Task: estimate the PBEsol result for tetragonal Ba₄Ru₄AsP₃F₄ [I4mm].
Answer: energy of mixing from BaRuPF and BaRuAsF in the P4/nmm structure -0.427 meV/atom